* bare TiN(100), MoO2Cl2 adsorbed on a full inhibitor layer of 1-hexyne (bound by BuCCH → C6H9* + ½ H2; 5.6 per nm²), 1.78 nm² cell: transition-state theory on optB88-vdW//r2SCAN+rVV10 (remark: not checked against measurements; with estimated vibrations) 250 °C rate constant for desorption as the intact molecule, as log10(k/s⁻¹) 12.0, 400 °C rate constant for desorption as the intact molecule, as log10(k/s⁻¹) 13.0
* bare W(110), Mo(CO)6 adsorbed on a full inhibitor layer of acetic acid (bound by AcOH → C2H3O2* + ½ H2; 7.4 per nm²), 1.48 nm² cell: transition-state theory on optB88-vdW//r2SCAN+rVV10 (remark: not checked against measurements; with estimated vibrations) 150 °C rate constant for desorption as the intact molecule, as log10(k/s⁻¹) 12.1, 250 °C rate constant for desorption as the intact molecule, as log10(k/s⁻¹) 12.9
* amorphous Al₂O₃ surface bearing 7.2 OH groups per nm², trimethylaluminium adsorbed on a full inhibitor layer of (dimethylamino)trimethylsilane (bound by SiMe3(NMe2) + H* → SiC3H9* + C2H7N; 2.7 per nm²), 1.11 nm² cell: transition-state theory on rev-vdW-DF2//r2SCAN+rVV10 (remark: not checked against measurements; one patch of a glass that a learned potential made; the slab has a lower form; with estimated vibrations) 150 °C rate constant for desorption as the intact molecule, as log10(k/s⁻¹) 12.2
* α-cristobalite SiO2(101) with 4.9 Si-H per nm², HfCl4 adsorbed, 1.63 nm² cell: transition-state theory on r2SCAN+rVV10 (remark: not checked against measurements) 150 °C rate constant for desorption as the intact molecule, as log10(k/s⁻¹) 12.9